{"formula": "TmBiO3", "sg": "R3c", "case": "(11-23)-oriented surface", "xc": "DFT (r2SCAN)", "surface energy σ [J m-2]": 1.0}
{"formula": "Ni2Al3", "sg": "I4/mmm", "case": "(001)-oriented surface, slab: large", "xc": "RPBE", "H adsorption energy (RPBE) [eV]": -0.42}
{"formula": "Sb3Te2S", "sg": "P-3m1", "xc": "r²SCAN+rVV10", "magnetic moment per atom [Bohr magnetons per atom]": 0.0}
{"formula": "NbB3", "sg": "C2/c", "xc": "DFT (r2SCAN)", "calculated E_gap [eV]": 0.0}